First-principles data

Crystal, System, Functional, Remark, Isotropic ¹⁷O HFCC [MHz], A_dip(¹⁷O) (A∥ = A_iso + 2A_dip) [MHz], ¹⁷O NQCC [MHz], Spin density integrated over the atom's Voronoi cell [electrons]
m-HfO2, "In at the Hf position adjacent to N at the O position (In(Hf)–N(O)), charge -1, spin 1/2, on the O site with 3 Hf at a mean 2.08 Å, about C1 symmetry, nucleus: O with 3 Hf at 2.04 to 2.15 Å, 2.77 Å from the atom with the most spin", PBEsol on HSE06 geometries, this charge is never the stable one, -11.5, -7.42, 0.84, 0.047